Computed values

crystal & space group & case & functional & WGP extinction ratio at 365 nm [dB] & wire grid polarizer transmission (365 nm) [%] \\
\hline
La5InTe4 & I4/m & gap: HSE06, wavelength: 365, period: 100, width: 30, height: 150 & Meep, on PBEsol & 19.8 & 69 \\
RuSb & Pnma & - & Meep, on r2SCAN+rVV10 & 29.7 & 65 \\
Nd2Rh2Pd4B & P4/mmm & - & Meep, on r2SCAN & 31.7 & 66 \\
alpha-MnMoO4-type CrVO4 & - & - & Meep, on r2SCAN+U with the gap of HSE06 & 0.4 & 96 \\
1T-HfTe2 & P-3m1 & - & Meep, on r2SCAN & 10.6 & 77 \\
perovskite SrIrO3 & Pnma & - & Meep, on r2SCAN & 9.4 & 62 \\
NaMg9Al3 & C2/m & - & Meep, on r2SCAN & 22.5 & 80 \\
Ca3In & P6_3/m & - & Meep, on r2SCAN & 12.7 & 56 \\